First-principles data

We ran HSE06@PBE on Si6GeC5 in P31m, #157 and found that its computed minimum direct band gap is 2.341 eV.

When a nanosheet of HfSTe (+1% biaxial strain in its plane) is calculated with hybrid DFT (HSE06) (remark: doubtful), the electron affinity is 4.50 eV.

When cubic LaOF in F-43m, #216 is calculated with BLYP, the structural energy difference relative to the R-3m form is 52.13 meV atom⁻¹.

We ran DFT (PBE) on BaPbSn2O6 in P4/mmm, #123 (-0.8% biaxial strain in the (001) plane) and found that its strain energy is 1.847 meV atom⁻¹ and its half-trace of the in-plane stress tensor (compression negative) is -2.348 GPa.